Calculated properties

When B11 TiCu is calculated with DFT-PBEsol (remark: not checked against measurements), the Sharvin conductance per unit area through the (001) plane is 0.573 ×10¹⁵ S/m², the Sharvin conductance per unit area through the (100) plane is 0.766 ×10¹⁵ S/m², the Sharvin conductance per unit area through the (110) plane is 0.733 ×10¹⁵ S/m², the Sharvin conductance per unit area through the (101) plane is 0.741 ×10¹⁵ S/m², the Sharvin conductance per unit area through the (111) plane is 0.728 ×10¹⁵ S/m² and the mean ballistic G/A, averaged over all planes is 0.709 ×10¹⁵ S/m².
When trigonal NaCu4S4 (space group P-3m1) (crystal structure from r2SCAN) is calculated with LAK, the Sharvin conductance per unit area through the (0001) plane is 0.0216 ×10¹⁵ S/m², the Sharvin conductance per unit area through the (10-10) plane is 0.342 ×10¹⁵ S/m², the Sharvin conductance per unit area through the (11-20) plane is 0.342 ×10¹⁵ S/m² and the Sharvin conductance per unit area through the (10-11) plane is 0.330 ×10¹⁵ S/m².
We ran r2SCAN + spin-orbit coupling on theta-CuGa2 (space group P4/mmm) (remark: not checked against measurements) and found that its Sharvin conductance per unit area through the (001) plane is 0.611 ×10¹⁵ S/m², its Sharvin conductance per unit area through the (100) plane is 0.779 ×10¹⁵ S/m², its Sharvin conductance per unit area through the (110) plane is 0.811 ×10¹⁵ S/m², its Sharvin conductance per unit area through the (101) plane is 0.753 ×10¹⁵ S/m², its Sharvin conductance per unit area through the (111) plane is 0.803 ×10¹⁵ S/m² and its mean ballistic G/A, averaged over all planes is 0.748 ×10¹⁵ S/m².
When orthorhombic IrSi (at the r2SCAN equilibrium geometry, lattice constants ordered b < a < c) is calculated with DFT-HSE06 (remark: the lattice has imaginary phonons at 295 K in one or more functionals), the Sharvin conductance per unit area through the (111) plane is 0.556 ×10¹⁵ S/m².
When trigonal NiCuSb2 (space group P-3m1) is calculated with RPBE (remark: not checked against measurements), the Sharvin conductance per unit area through the (0001) plane is 0.536 ×10¹⁵ S/m², the Sharvin conductance per unit area through the (10-10) plane is 0.680 ×10¹⁵ S/m², the Sharvin conductance per unit area through the (11-20) plane is 0.693 ×10¹⁵ S/m², the Sharvin conductance per unit area through the (10-11) plane is 0.625 ×10¹⁵ S/m² and the mean ballistic G/A, averaged over all planes is 0.632 ×10¹⁵ S/m².
We ran LAK on orthorhombic ScPtSi (space group Pnma) (at the r2SCAN equilibrium geometry, lattice constants ordered b < a < c) and found that its Sharvin conductance per unit area through the (001) plane is 0.269 ×10¹⁵ S/m², its Sharvin conductance per unit area through the (100) plane is 0.341 ×10¹⁵ S/m², its Sharvin conductance per unit area through the (010) plane is 0.601 ×10¹⁵ S/m², its Sharvin conductance per unit area through the (110) plane is 0.531 ×10¹⁵ S/m², its Sharvin conductance per unit area through the (101) plane is 0.318 ×10¹⁵ S/m² and its Sharvin conductance per unit area through the (011) plane is 0.546 ×10¹⁵ S/m².
We ran DFT-HSE06 on hexagonal BaZnGe (space group P63/mmc) (crystal structure from r2SCAN) and found that its Sharvin conductance per unit area through the (0001) plane is 0.0494 ×10¹⁵ S/m², its Sharvin conductance per unit area through the (10-10) plane is 0.0861 ×10¹⁵ S/m², its Sharvin conductance per unit area through the (11-20) plane is 0.0864 ×10¹⁵ S/m² and its Sharvin conductance per unit area through the (10-11) plane is 0.0829 ×10¹⁵ S/m².
When ScPd2Ga (space group Fm-3m) (r2SCAN structure) is calculated with DFT-HSE06 (remark: the lattice has imaginary phonons at 295 K in one or more functionals), the Sharvin conductance per unit area through the (001) plane is 0.731 ×10¹⁵ S/m², the Sharvin conductance per unit area through the (110) plane is 0.799 ×10¹⁵ S/m² and the Sharvin conductance per unit area through the (111) plane is 0.851 ×10¹⁵ S/m².
We ran r2SCAN + spin-orbit coupling on B2 MgAu (space group Pm-3m) (remark: not checked against measurements) and found that its Sharvin conductance per unit area through the (001) plane is 0.800 ×10¹⁵ S/m², its Sharvin conductance per unit area through the (110) plane is 0.836 ×10¹⁵ S/m², its Sharvin conductance per unit area through the (111) plane is 0.879 ×10¹⁵ S/m² and its mean ballistic G/A, averaged over all planes is 0.836 ×10¹⁵ S/m².
We ran DFT-r2SCAN on La2Zn5Sn (space group Cmcm) (r2SCAN structure, axes a < c < b) and found that its Sharvin conductance per unit area through the (111) plane is 0.334 ×10¹⁵ S/m².
When tetragonal Hf2Ag (space group I4/mmm) (crystal structure from r2SCAN) is calculated with DFT-r2SCAN, the Sharvin conductance per unit area through the (001) plane is 0.314 ×10¹⁵ S/m², the Sharvin conductance per unit area through the (100) plane is 0.380 ×10¹⁵ S/m², the Sharvin conductance per unit area through the (110) plane is 0.379 ×10¹⁵ S/m², the Sharvin conductance per unit area through the (101) plane is 0.373 ×10¹⁵ S/m² and the Sharvin conductance per unit area through the (111) plane is 0.377 ×10¹⁵ S/m².
When fcc Cs (crystal structure from r2SCAN) is calculated with DFT-HSE06, the Sharvin conductance per unit area through the (001) plane is 0.233 ×10¹⁵ S/m², the Sharvin conductance per unit area through the (110) plane is 0.242 ×10¹⁵ S/m² and the Sharvin conductance per unit area through the (111) plane is 0.235 ×10¹⁵ S/m².
We ran DFT-HSE06 on tetragonal ScCu2Si2 (space group I4/mmm) (crystal structure from r2SCAN) and found that its Sharvin conductance per unit area through the (001) plane is 0.384 ×10¹⁵ S/m², its Sharvin conductance per unit area through the (100) plane is 0.415 ×10¹⁵ S/m², its Sharvin conductance per unit area through the (110) plane is 0.403 ×10¹⁵ S/m², its Sharvin conductance per unit area through the (101) plane is 0.414 ×10¹⁵ S/m² and its Sharvin conductance per unit area through the (111) plane is 0.401 ×10¹⁵ S/m².
We ran r2SCAN + spin-orbit coupling on tetragonal BaPtGe3 (space group I4mm) (crystal structure from r2SCAN) and found that its Sharvin conductance per unit area through the (001) plane is 0.336 ×10¹⁵ S/m², its Sharvin conductance per unit area through the (100) plane is 0.419 ×10¹⁵ S/m², its Sharvin conductance per unit area through the (110) plane is 0.403 ×10¹⁵ S/m², its Sharvin conductance per unit area through the (101) plane is 0.413 ×10¹⁵ S/m² and its Sharvin conductance per unit area through the (111) plane is 0.401 ×10¹⁵ S/m².
We ran DFT-HSE06 on hexagonal YPdIn (space group P-62m) (crystal structure from r2SCAN) and found that its Sharvin conductance per unit area through the (0001) plane is 0.582 ×10¹⁵ S/m², its Sharvin conductance per unit area through the (10-10) plane is 0.308 ×10¹⁵ S/m², its Sharvin conductance per unit area through the (11-20) plane is 0.314 ×10¹⁵ S/m² and its Sharvin conductance per unit area through the (10-11) plane is 0.565 ×10¹⁵ S/m².
We ran LAK on orthorhombic LaRh3Si2 (space group Imma) (DFT-r2SCAN optimised structure, c0 < a0 < b0) and found that its Sharvin conductance per unit area through the (111) plane is 0.187 ×10¹⁵ S/m².